Calculated properties

monoclinic Cu$_5$SiAsS$_7$ [P2$_1$] by the study of doping limits (r²SCAN, against HSE06's band edges) -> n-type Fermi-level pinning position below the conduction band edge 1.10 eV
tetragonal KTh$_2$O$_2$Te$_2$Cl [P4/nmm] by DD-RSH-CAM with spin-orbit coupling -> calculated bandgap energy 1.17 eV
orthorhombic Pr$_2$ZrS$_5$ [Pnma] by r²SCAN+rVV10 -> bulk modulus K 85 GPa
orthorhombic CsBa$_7$Hf$_8$N$_{16}$ [Amm2] by r²SCAN (remark: the magnetic order is undecided) -> magnetic moment per atom 0.02 μ_B/atom
monoclinic Al$_3$VO$_6$ (001) [Pc] by r²SCAN+U -> E$_{surf}$ 1.71 J/m²
cubic As$_2$S$_9$ (310) [I2$_1$3] by r²SCAN+rVV10 (remark: perhaps lowered by a distortion) -> E$_{surf}$ 0.08 J/m²
ZnGa2SiAs4 [I-42m] by r²SCAN -> shear modulus G 48 GPa, Young's modulus E 119 GPa
monoclinic PdHf$_{15}$O$_{32}$ [C2] by HSE -> calculated fundamental gap including spin–orbit effects 3.49 eV
trigonal CaPbCdF$_6$ [P-3m1] by r²SCAN+rVV10 -> mean atomic volume 14.4 Å3/atom
triclinic Mg$_2$Cd$_{15}$Si$_6$B$_2$O$_{32}$ [P-1] by r²SCAN -> E$_{form}$ -2.05 eV per atom
tetragonal LiCuCdSiSe$_4$ [I-4] by HSEsol -> calculated bandgap energy 2.43 eV
monoclinic Bi$_4$TeS$_5$ [P2/m] by r²SCAN+rVV10 -> magnetic moment per atom 0.00 μ_B/atom